First-principles data

## monoclinic Ba2LaSbO6 (C2/m, monoclinic), (010) face, 6.1 Å thin film
DFT (PBEsol) results
calculated smallest direct gap: 2.026 eV

## Sc5AlN6 (C2/m), (100) surface, 20.1 Å film
DFT-LDA results
remark: doubtful: the gap is so narrow that the bands may be crossed or inverted
calculated smallest direct gap: 0.021 eV

## CdI2-type MgI2 (P-3m1), sheet, 3 layers
r2SCAN+D3(BJ) results
calculated smallest direct gap: 4.640 eV

## monoclinic MgSn2O3 (P21/m, monoclinic), (010) face, 8.0 Å thin film
PBE0@PBE results
calculated smallest direct gap: 3.167 eV